Calculated properties

Cd1 Cu4 Ni1 (P4/mmm, #123) by HSE06 (remark: doubtful: it includes the strain energy of another functional's geometry) -> energy of formation 0.08 eV/atom